Calculated properties

According to r2SCAN+rVV10, Y6BiAs2Se3 (C2/m) has a formation energy of -1.84 eV/atom.
According to r²SCAN, NdCu2Ge2 (I4/mmm) has a states at the Fermi level of 0.24 per eV per atom.
At the r²SCAN level, Zr2RhAl (Amm2) shows a formation energy of -0.63 eV/atom.
According to r²SCAN, Zn3Ga7 (C2/m) has a permittivity at 633 nm (ε1) of -59 and a permittivity at 633 nm (ε2) of 19.